Computed values

| crystal | symmetry | system | functional | remark | electron affinity [eV] |
|---|---|---|---|---|---|
| GeSc2Te4(100) slab | I-4m2 | 5.9 Å film | PBE | - | 4.2 |
| LiLaTiO4(100) slab | P4/nmm | 3.8 Å film | r2SCAN | - | 2.1 |
| vacancy-ordered double perovskite cesium hexabromostannate(111) slab | - | 18.7 Å film | PBE+D3 | - | 4.7 |
| ordered LiCl0.5Br0.5(110) slab | P4/mmm | 10.7 Å film | PBEsol | - | 1.4 |
| Zr2SnPtS8 | C2/m | 2D sheet, 1 layer | PBE+D3(BJ) | - | 5.4 |
| Mg4I3Br5 | - | sheet | r2SCAN+rVV10 | - | 2.0 |
| InGa2P3(100) slab | I-4m2 | 7.9 Å film | HSE06@PBE | - | 3.8 |
| ordered MoS0.25Se1.75 | Cm | 2D sheet, 2 layers | rev-vdW-DF2 | doubtful | 4.1 |
| BiSb3S3Te3 | Cm | 2D sheet, 1 layer | r2SCAN+D3(BJ) | doubtful | 4.5 |
| γ-lithium aluminate(001) slab | - | 9.4 Å film | PBE | - | 2.4 |
| yttrium niobate(001) slab | P2/c | 5.3 Å film | PBEsol | - | 3.2 |
| cubic aluminum phosphide(110) slab | - | 7.7 Å film | PBE | - | 4.2 |